ordered W0.5Mo0.5Se2, 2D sheet / WC / electron affinity (EA) 3.7 eV
PtHfS4, 2D sheet / rSCAN / electron affinity (EA) 5.4 eV
arsenic(III) telluride (As2Te3), 2D sheet, -0.8% in-plane biaxial strain / PBEsol / electron affinity (EA) 4.0 eV
In2SbAsSe3Te3, 2D sheet / LDA / electron affinity (EA) 5.2 eV
Sn2SSe3, sheet / PBE / electron affinity (EA) 5.3 eV
germanium monotelluride (GeTe), 2D sheet, +2% in-plane biaxial strain / rSCAN / electron affinity (EA) 3.5 eV
germanium(II) iodide (GeI2), 2D sheet / PBEsol / electron affinity (EA) 3.7 eV
lead(II) selenide (PbSe), 2D sheet / PBE / electron affinity (EA) 3.2 eV
SrBiSe2F, sheet / LDA / electron affinity (EA) 4.8 eV
SnO2, sheet, on the lattice of PtO2 / PBEsol / electron affinity (EA) 5.4 eV
In5SbSe9, sheet / LAK (remark: doubtful) / electron affinity (EA) 4.9 eV
ZrSSe, 2D sheet / PBE (remark: doubtful) / electron affinity (EA) 5.2 eV
BiSbSe3, sheet / PBEsol / electron affinity (EA) 5.2 eV
Ga2In4Se5S, 2D sheet, +0.75% in-plane biaxial strain / PBEsol (remark: doubtful) / electron affinity (EA) 4.4 eV
As4Se4BrClI2, 2D sheet / PBE (remark: doubtful: the k-points may have missed a band edge, or a crossing of bands) / electron affinity (EA) 4.0 eV
VSeTe, 2D sheet, -0.5% in-plane biaxial strain / AM05 / electron affinity (EA) 5.1 eV
ZnTeO4, 2D sheet, lattice fixed to that of ZnWO4 / HSE06@PBE / electron affinity (EA) 5.7 eV
mercury(II) iodide (HgI2), 2D sheet / PBEsol / electron affinity (EA) 4.2 eV
ZrHfS3Se, 2D sheet / LDA / electron affinity (EA) 5.5 eV
Re2Mo2WS10, 2D sheet, +2.4% in-plane biaxial strain / AM05 / electron affinity (EA) 4.4 eV
manganese thiophosphate (MnPS3), 2D sheet, +0.75% in-plane biaxial strain / PBE / electron affinity (EA) 5.2 eV
SnMg2Se6S, 2D sheet / vdW-DF (remark: doubtful) / electron affinity (EA) 4.6 eV
ZnSn2O3, sheet / r2SCAN+rVV10 / electron affinity (EA) 2.9 eV
NbOBrI, sheet, -0.75% biaxial strain in its plane / PBEsol / electron affinity (EA) 4.8 eV
ordered InTe0.5Se0.5, 2D sheet, -1% in-plane biaxial strain / PBE (remark: doubtful) / electron affinity (EA) 4.2 eV
WRe2S3Se3, sheet / PBE (remark: doubtful) / electron affinity (EA) 4.2 eV
ordered VS1.5Se0.5, 2D sheet, +4% in-plane biaxial strain / r²SCAN (remark: doubtful) / electron affinity (EA) 5.9 eV
Sb2SeTe2, 2D sheet, +2.25% in-plane biaxial strain / PBEsol (remark: doubtful) / electron affinity (EA) 5.0 eV
tungsten telluride (WTe2), 2D sheet / LDA / electron affinity (EA) 3.7 eV
WSe2, sheet / PBEsol / electron affinity (EA) 3.5 eV
BiSbTe3, 2D sheet, +1.5% in-plane biaxial strain / PBE+D3(BJ) / electron affinity (EA) 4.5 eV
GST-124 (GeSb2Te4), 2D sheet, lattice fixed to that of SnSb2Te4 / HSE03 / electron affinity (EA) 4.3 eV